formula & theory & remark & common logarithm of the rate constant of the forward reaction in s⁻¹ per site, at 200 °C and unit coverages & common logarithm of the rate constant of the forward reaction in s⁻¹ per site, at 300 °C and unit coverages & common logarithm of the rate constant of the forward reaction in s⁻¹ per site, at 400 °C and unit coverages & base-10 logarithm of the per-site reverse rate constant in s⁻¹ at 300 °C and unit coverages \\
\hline
reaction between surface-bound Al(CH$_3$) and H that leaves Al and CH$_4$ adsorbed on the (111) plane of molybdenum & harmonic transition-state theory on r2SCAN+rVV10//rev-vdW-DF2 & the same calculation in rev-vdW-DF2 missed its lab check on barriers & 3.1 & 4.9 & 6.1 & 6.1 \\